First-principles data

According to r2SCAN, Sr2Au9Al3 [C2/c] has a mean Bader basin volume (Sr) of 16.9 Å³, a mean Bader basin volume (Au) of 24.4 Å³ and a mean Bader basin volume (Al) of 7.3 Å³.
According to r2SCAN, RbK2TcO4 [I-42m] has a mean Bader basin volume (Rb) of 26.3 Å³, a mean Bader basin volume (K) of 19.8 Å³, a mean Bader basin volume (Tc) of 16.4 Å³ and a mean Bader basin volume (O) of 17.8 Å³.
At the r2SCAN+rVV10 level, Cs2Cu2US4 [C2/m] shows a mean Bader basin volume (Cs) of 34.1 Å³, a mean Bader basin volume (Cu) of 13.2 Å³, a mean Bader basin volume (U) of 19.4 Å³ and a mean Bader basin volume (S) of 26.9 Å³.
According to r2SCAN+rVV10, C9H10BrNO4S [P-1] has a mean Bader basin volume (C) of 9.6 Å³, a mean Bader basin volume (H) of 5.8 Å³, a mean Bader basin volume (O) of 16.8 Å³, a mean Bader basin volume (N) of 13.4 Å³, a mean Bader basin volume (S) of 5.6 Å³ and a mean Bader basin volume (Br) of 39.0 Å³.
According to r2SCAN+U, NaSr2UF8 [I4/mmm] has a mean Bader basin volume (Na) of 8.9 Å³, a mean Bader basin volume (Sr) of 16.2 Å³, a mean Bader basin volume (U) of 18.9 Å³ and a mean Bader basin volume (F) of 15.7 Å³.
According to r2SCAN+rVV10, (N2H6)(HPO3F)2 [C2/c] has a mean Bader basin volume (N) of 12.2 Å³, a mean Bader basin volume (H) of 1.8 Å³, a mean Bader basin volume (P) of 2.9 Å³, a mean Bader basin volume (O) of 17.9 Å³ and a mean Bader basin volume (F) of 16.5 Å³.
At the r2SCAN level, Ca5Pd3 [I4/mcm] shows a mean Bader basin volume (Ca) of 16.6 Å³ and a mean Bader basin volume (Pd) of 41.5 Å³.
According to r2SCAN+rVV10, ordered Cs2Te0.8S0.2 [I4/m] has a mean Bader basin volume (Cs) of 42.8 Å³, a mean Bader basin volume (Te) of 65.8 Å³ and a mean Bader basin volume (S) of 46.1 Å³.
According to r2SCAN, Mg2Ir2Sn [Immm] has a mean Bader basin volume (Mg) of 5.9 Å³, a mean Bader basin volume (Ir) of 29.2 Å³ and a mean Bader basin volume (Sn) of 20.6 Å³.
According to r2SCAN+rVV10, C11H16ClN3O6S2 [P-1] has a mean Bader basin volume (C) of 9.0 Å³, a mean Bader basin volume (H) of 5.6 Å³, a mean Bader basin volume (O) of 16.6 Å³, a mean Bader basin volume (N) of 14.8 Å³, a mean Bader basin volume (S) of 5.5 Å³ and a mean Bader basin volume (Cl) of 28.6 Å³.
According to r2SCAN+U, Li3MnSbO6 [C2] has a mean Bader basin volume (Li) of 3.0 Å³, a mean Bader basin volume (Mn) of 6.7 Å³, a mean Bader basin volume (Sb) of 8.9 Å³ and a mean Bader basin volume (O) of 14.1 Å³.
At the r2SCAN level, Ta6MnAl [Pm-3] shows a mean Bader basin volume (Ta) of 18.0 Å³, a mean Bader basin volume (Mn) of 15.3 Å³ and a mean Bader basin volume (Al) of 13.7 Å³.
According to r2SCAN, Zr6Zn23B [Fm-3m] has a mean Bader basin volume (Zr) of 15.1 Å³, a mean Bader basin volume (Zn) of 15.0 Å³ and a mean Bader basin volume (B) of 16.1 Å³.
At the r2SCAN level, Nb3WMo2 [Imma] shows a mean Bader basin volume (Nb) of 14.8 Å³, a mean Bader basin volume (W) of 19.7 Å³ and a mean Bader basin volume (Mo) of 18.1 Å³.
According to r2SCAN, BaRhRuO6 [P312] has a mean Bader basin volume (Ba) of 25.5 Å³, a mean Bader basin volume (Rh) of 10.7 Å³, a mean Bader basin volume (Ru) of 9.8 Å³ and a mean Bader basin volume (O) of 14.5 Å³.
At the r2SCAN level, Pd9Bi2Te [P4/mmm] shows a mean Bader basin volume (Pd) of 16.5 Å³, a mean Bader basin volume (Bi) of 18.7 Å³ and a mean Bader basin volume (Te) of 20.1 Å³.